First-principles data

Heusler MnPd2In | r2SCAN | density of states within about 0.2 eV of the Fermi energy 0.408 states/eV per atom | average Fermi velocity 8.581 10⁵ m/s | spin polarization P close to the Fermi level -17.30 % | largest local magnetic moment (spin contribution) 4.311 μ_B [measured: ordered moment = 4.3 μB (cubic, for Mn, 4.2 K)]
rhombohedral ZnGeO3 [R32, rhombohedral] | HISS | calculated minimum vertical band gap 4.934 eV
hexagonal TaSn [P6/mmm, hexagonal] | r2SCAN | ρλ figure of merit for c-axis transport 51.93 10⁻¹⁶ Ω m²
IrSi2 [Pnnm] | PET-OMat-S (machine-learned potential) | G_Hill 76.38 GPa | polycrystalline Young's modulus (Hill) 199.0 GPa | largest normal-mode wavenumber at the simulation cell's Brillouin-zone center 440.8 1/cm | Poisson's ratio (Voigt–Reuss–Hill average) 0.302 | longitudinal wave speed c_L in a polycrystal 5.547 km/s | polycrystalline transverse sound velocity 2.952 km/s